Calculated properties

crystal; symmetry; theory; remark; enthalpy of mixing ΔH_mix from the P63mc end members SiC and NbC [meV/atom]
C3 Nb1 Si2; Cmc21, No. 36; MACE-MPA-0 (machine-learned potential); doubtful: the cell and its end members may not have kept one structure; 361.0
C2 Nb1 Si1; Cm, No. 8; DFT (PBE); doubtful: the cell and its end members may not have kept one structure; 388.0